First-principles data

HSE06 predicts that Rh2Mg2Si(100) surface (space group P4/mbm, No. 127) (film thickness 6.1 Å) has a density of states within about 0.2 eV of the Fermi energy of 0.525 states/eV per atom.
HSE06 gives ordered Mg0.8Zn0.2Cu(110) surface (space group P4/mmm, No. 123) (film thickness 8.7 Å) a density of states within about 0.2 eV of the Fermi energy of 0.315 states/eV per atom.
HISS predicts that NiPt5GeSi2(100) surface (space group I-4m2, No. 119) (film thickness 3.9 Å) has a density of states within about 0.2 eV of the Fermi energy of 0.269 states/eV per atom.
HISS predicts that V3W (space group Fm-3m) has a density of states within about 0.2 eV of the Fermi energy of 1.064 states/eV per atom and an average electron speed at the Fermi level of 5.521 10⁵ m/s.
r2SCAN gives Pt3Mg5(101) surface (space group I4/mcm, No. 140) (film thickness 7.0 Å) (remark: doubtful) a density of states within about 0.2 eV of the Fermi energy of 0.353 states/eV per atom.
HSE06 gives the (11-20) surface of Mg4Rh2SnGe (space group P-6m2) (8.8 Å film) a density of states within about 0.2 eV of the Fermi energy of 0.289 states/eV per atom.
PBEsol gives the (100) surface of NbPd (space group C2/m) (9.1 Å film) a density of states within about 0.2 eV of the Fermi energy of 1.019 states/eV per atom.
HSE06 gives Ga2CuPd3(010) surface (space group Ibam, No. 72) (film thickness 19.7 Å) (remark: doubtful) a density of states within about 0.2 eV of the Fermi energy of 0.263 states/eV per atom.